V2.25Cr0.75S4 (space group C2/m), substitutionally disordered alloy by DFT (r2SCAN) => ΔE_mix 6.1 meV per atom, alloy interaction parameter 0.076 eV per shared site, ρ 4.00 g cm⁻³, (V − V_Vegard)/V_Vegard 0.4 %
CaAl3GaO7 (space group C2/c), substitutionally disordered alloy by DFT (r2SCAN) => ΔE_mix 2.6 meV per atom, alloy interaction parameter 0.042 eV per shared site, ρ 3.30 g cm⁻³, (V − V_Vegard)/V_Vegard 0.0 %
InP1−xAsx (x = 0.756) (space group F-43m), substitutionally disordered alloy by r2SCAN+rVV10 => ΔE_mix 2.8 meV per atom, alloy interaction parameter 0.030 eV per shared site, ρ 5.41 g cm⁻³, (V − V_Vegard)/V_Vegard -0.1 %
YSi1−xGax (x = 0.267) (space group Cmcm), substitutionally disordered alloy by DFT (r2SCAN) => ΔE_mix -12.3 meV per atom, alloy interaction parameter -0.126 eV per shared site, net spin moment ms 0.00 μB/atom, ρ 4.77 g cm⁻³, (V − V_Vegard)/V_Vegard 0.0 %
CdxSn1−xSe (x = 0.875) (space group P63mc), substitutionally disordered alloy by r2SCAN+rVV10 (remark: The cell didn't keep the structure that is given, since its atoms moved up to 0.9 Å from their sites, so its values are those of a distorted form) => ΔE_mix 25.9 meV per atom, alloy interaction parameter 0.473 eV per shared site, ρ 5.57 g cm⁻³, (V − V_Vegard)/V_Vegard -1.4 %
Sc0.5Zr0.5Si (space group Cmcm), random alloy by DFT (r2SCAN) => ΔE_mix 8.0 meV per atom, alloy interaction parameter 0.064 eV per shared site, ρ 4.48 g cm⁻³, (V − V_Vegard)/V_Vegard -0.2 %
Ba5Nb2Ta2O15 (space group P-3m1), substitutionally disordered alloy by DFT (r2SCAN) => ΔE_mix -0.3 meV per atom, alloy interaction parameter -0.007 eV per shared site, ρ 7.09 g cm⁻³, (V − V_Vegard)/V_Vegard 0.0 %
Au1−xAgx (x = 0.508) (space group Fm-3m), substitutionally disordered alloy by DFT (r2SCAN) => ΔE_mix -58.8 meV per atom, alloy interaction parameter -0.235 eV per shared site, ρ 14.48 g cm⁻³, (V − V_Vegard)/V_Vegard -0.1 %
PtxW1−xSe2 (x = 0.857) (space group P-3m1), substitutionally disordered alloy by r2SCAN+rVV10 => ΔE_mix 28.1 meV per atom, alloy interaction parameter 0.689 eV per shared site, ρ 8.94 g cm⁻³, (V − V_Vegard)/V_Vegard 2.6 %
MnxCo1−xPt3 (x = 0.5) (space group Pm-3m), substitutionally disordered alloy by DFT (r2SCAN) => ΔE_mix 7.8 meV per atom, alloy interaction parameter 0.125 eV per shared site, net spin moment ms 0.98 μB/atom, ρ 18.09 g cm⁻³, (V − V_Vegard)/V_Vegard 0.1 %
TixMg1−xB2 (x = 0.25) (space group P6/mmm), substitutionally disordered alloy by DFT (r2SCAN) => ΔE_mix 38.5 meV per atom, alloy interaction parameter 0.616 eV per shared site, ρ 3.10 g cm⁻³, (V − V_Vegard)/V_Vegard -0.4 %
Nb2.25Ti0.75B4 (space group Immm), substitutionally disordered alloy by DFT (r2SCAN) => ΔE_mix -26.0 meV per atom, alloy interaction parameter -0.324 eV per shared site, ρ 6.66 g cm⁻³, (V − V_Vegard)/V_Vegard 0.0 %
MgxMn1−xSe (x = 0.5) (space group F-43m), substitutionally disordered alloy by r2SCAN+rVV10 => ΔE_mix 8.5 meV per atom, alloy interaction parameter 0.068 eV per shared site, net spin moment ms 0.00 μB/atom, ρ 3.88 g cm⁻³, (V − V_Vegard)/V_Vegard 0.4 %
AlxY1−xB2 (x = 0.75) (space group P6/mmm), substitutionally disordered alloy by DFT (r2SCAN) => ΔE_mix 56.1 meV per atom, alloy interaction parameter 0.897 eV per shared site, ρ 3.72 g cm⁻³, (V − V_Vegard)/V_Vegard 2.6 %
Ta1.875Ru0.125O5 (space group C2/c), random alloy by DFT (r2SCAN) => ΔE_mix 9.8 meV per atom, alloy interaction parameter 0.585 eV per shared site, net spin moment ms 0.05 μB/atom, ρ 8.60 g cm⁻³, (V − V_Vegard)/V_Vegard 0.2 %
HgxMg1−xTe (x = 0.371) (space group F-43m), substitutionally disordered alloy by r2SCAN+rVV10 => ΔE_mix 10.8 meV per atom, alloy interaction parameter 0.092 eV per shared site, ρ 5.33 g cm⁻³, (V − V_Vegard)/V_Vegard -0.1 %
LaCuxGa1−xO3 (x = 0.625) (space group R-3c), substitutionally disordered alloy by DFT (r2SCAN) => ΔE_mix 15.4 meV per atom, alloy interaction parameter 0.328 eV per shared site, net spin moment ms 0.00 μB/atom, ρ 7.20 g cm⁻³, (V − V_Vegard)/V_Vegard 0.5 %
CaZrxRh1−xO3 (x = 0.25) (space group Pnma), substitutionally disordered alloy by DFT (r2SCAN) => ΔE_mix 13.1 meV per atom, alloy interaction parameter 0.351 eV per shared site, net spin moment ms 0.15 μB/atom, ρ 5.35 g cm⁻³, (V − V_Vegard)/V_Vegard 0.1 %
YMoxMn1−xB4 (x = 0.5) (space group Pbam), substitutionally disordered alloy by DFT (r2SCAN) => ΔE_mix 19.9 meV per atom, alloy interaction parameter 0.477 eV per shared site, ρ 5.65 g cm⁻³, (V − V_Vegard)/V_Vegard 0.3 %
Pb0.233La0.767Se (space group Fm-3m), random alloy by r2SCAN+rVV10 => ΔE_mix 50.5 meV per atom, alloy interaction parameter 0.564 eV per shared site, ρ 6.81 g cm⁻³, (V − V_Vegard)/V_Vegard 0.8 %
CuGaxRh1−xO2 (x = 0.5) (space group R-3m), substitutionally disordered alloy by DFT (r2SCAN) => ΔE_mix -9.9 meV per atom, alloy interaction parameter -0.159 eV per shared site, ρ 6.68 g cm⁻³, (V − V_Vegard)/V_Vegard 0.1 %
MoCoB (space group I4/mcm), substitutionally disordered alloy by DFT (r2SCAN) => ΔE_mix 120.4 meV per atom, alloy interaction parameter 0.723 eV per shared site, net spin moment ms 0.40 μB/atom, ρ 8.74 g cm⁻³, (V − V_Vegard)/V_Vegard 2.2 %
InxGa1−xSe (x = 0.104) (space group R3m), substitutionally disordered alloy by r2SCAN+rVV10 => ΔE_mix 5.0 meV per atom, alloy interaction parameter 0.108 eV per shared site, ρ 5.09 g cm⁻³, (V − V_Vegard)/V_Vegard 0.1 %
ZnxCd1−xTe (x = 0.1) (space group P63mc), substitutionally disordered alloy by r2SCAN+rVV10 => ΔE_mix 2.9 meV per atom, alloy interaction parameter 0.065 eV per shared site, ρ 5.76 g cm⁻³, (V − V_Vegard)/V_Vegard -0.1 %